| compound | symmetry | system | theory | remark | direction-averaged hole mass m_h (harmonic mean) [m0] |
|---|---|---|---|---|---|
| InGaAl3N5 | R3m | +1% isotropic strain within the (0001) plane | r²SCAN | - | 0.716 |
| γ-trisilicon tetranitride | - | -1.5% isotropic strain within the (001) plane | r²SCAN | doubtful | 0.756 |